Simulation summary

We ran r2SCAN+rVV10 on monoclinic Mg$_{3}$Si$_{4}$O$_{10}$F$_{2}$(021) surface (Cc) (remark: may be polar) and found that its surface energy is 2.08 J/m2.